Computed values

With G0W0@ωB97X-D3(BJ)//ωB97X-D3(BJ), we obtain for gaseous GeF2(NH2)2 (name: diaminodifluorogermane) a binding energy of occupied level 1 (counted from the highest, with levels of like energy grouped) of 11.1 eV, a binding energy of occupied level 2 (counted from the highest, with levels of like energy grouped) of 11.3 eV, a binding energy of occupied level 3 (counted from the highest, with levels of like energy grouped) of 14.0 eV, a binding energy of occupied level 4 (counted from the highest, with levels of like energy grouped) of 14.6 eV, a binding energy of occupied level 5 (counted from the highest, with levels of like energy grouped) of 14.9 eV and a binding energy of occupied level 6 (counted from the highest, with levels of like energy grouped) of 15.8 eV.
Calculations on gaseous WCl5(C2H4) (name: pentachloro(ethylene)tungsten) with G0W0@ωB97X-D3(BJ)//ωB97X-D3(BJ) (remark: not checked against measurements) yield a binding energy of occupied level 1 (counted from the highest, with levels of like energy grouped) of 8.6 eV, a binding energy of occupied level 2 (counted from the highest, with levels of like energy grouped) of 10.8 eV, a binding energy of occupied level 3 (counted from the highest, with levels of like energy grouped) of 11.1 eV, a binding energy of occupied level 4 (counted from the highest, with levels of like energy grouped) of 11.3 eV, a binding energy of occupied level 5 (counted from the highest, with levels of like energy grouped) of 11.6 eV and a binding energy of occupied level 6 (counted from the highest, with levels of like energy grouped) of 12.9 eV.
Calculations on gaseous Hthd (name: 2,2,6,6-tetramethyl-3,5-heptanedione (enol)) with G0W0@ωB97X-D3(BJ)//ωB97X-D3(BJ) yield a binding energy of occupied level 1 (counted from the highest, with levels of like energy grouped) of 8.9 eV, a binding energy of occupied level 2 (counted from the highest, with levels of like energy grouped) of 9.5 eV, a binding energy of occupied level 3 (counted from the highest, with levels of like energy grouped) of 11.9 eV, a binding energy of occupied level 4 (counted from the highest, with levels of like energy grouped) of 12.3 eV, a binding energy of occupied level 5 (counted from the highest, with levels of like energy grouped) of 12.8 eV and a binding energy of occupied level 6 (counted from the highest, with levels of like energy grouped) of 13.2 eV.
With G0W0@ωB97X-D3(BJ)//ωB97X-D3(BJ), we obtain for gaseous Al(C5Me5) (name: (pentamethylcyclopentadienyl)aluminium) a binding energy of occupied level 1 (counted from the highest, with levels of like energy grouped) of 7.5 eV.
Calculations on gaseous MoMe(CO) (name: carbonyl(methyl)molybdenum) with G0W0@ωB97X-D3(BJ)//ωB97X-D3(BJ) (remark: not checked against measurements) yield a binding energy of occupied level 1 (counted from the highest, with levels of like energy grouped) of 7.9 eV, a binding energy of occupied level 2 (counted from the highest, with levels of like energy grouped) of 8.6 eV, a binding energy of occupied level 3 (counted from the highest, with levels of like energy grouped) of 8.8 eV, a binding energy of occupied level 4 (counted from the highest, with levels of like energy grouped) of 8.9 eV, a binding energy of occupied level 5 (counted from the highest, with levels of like energy grouped) of 9.4 eV and a binding energy of occupied level 6 (counted from the highest, with levels of like energy grouped) of 12.9 eV.
Calculations on gaseous AsH2Ph (name: phenylarsine) with G0W0@ωB97X-D3(BJ)//ωB97X-D3(BJ) yield a binding energy of occupied level 1 (counted from the highest, with levels of like energy grouped) of 9.3 eV, a binding energy of occupied level 2 (counted from the highest, with levels of like energy grouped) of 9.7 eV, a binding energy of occupied level 3 (counted from the highest, with levels of like energy grouped) of 11.5 eV, a binding energy of occupied level 4 (counted from the highest, with levels of like energy grouped) of 12.4 eV, a binding energy of occupied level 5 (counted from the highest, with levels of like energy grouped) of 12.4 eV and a binding energy of occupied level 6 (counted from the highest, with levels of like energy grouped) of 13.1 eV.
Calculations on gaseous [CuF]2 (name: copper monofluoride dimer) with G0W0@ωB97X-D3(BJ)//ωB97X-D3(BJ) (remark: not checked against measurements) yield a binding energy of occupied level 1 (counted from the highest, with levels of like energy grouped) of 9.1 eV, a binding energy of occupied level 2 (counted from the highest, with levels of like energy grouped) of 9.8 eV, a binding energy of occupied level 3 (counted from the highest, with levels of like energy grouped) of 10.5 eV, a binding energy of occupied level 4 (counted from the highest, with levels of like energy grouped) of 11.5 eV, a binding energy of occupied level 5 (counted from the highest, with levels of like energy grouped) of 11.9 eV and a binding energy of occupied level 6 (counted from the highest, with levels of like energy grouped) of 12.2 eV.
Calculations on gaseous GaMe(tBu) (name: (tert-butyl)(methyl)gallium) with G0W0@ωB97X-D3(BJ)//ωB97X-D3(BJ) (remark: not checked against measurements) yield a binding energy of occupied level 1 (counted from the highest, with levels of like energy grouped) of 6.9 eV, a binding energy of occupied level 2 (counted from the highest, with levels of like energy grouped) of 8.7 eV, a binding energy of occupied level 3 (counted from the highest, with levels of like energy grouped) of 9.2 eV, a binding energy of occupied level 4 (counted from the highest, with levels of like energy grouped) of 11.8 eV, a binding energy of occupied level 5 (counted from the highest, with levels of like energy grouped) of 12.1 eV and a binding energy of occupied level 6 (counted from the highest, with levels of like energy grouped) of 12.7 eV.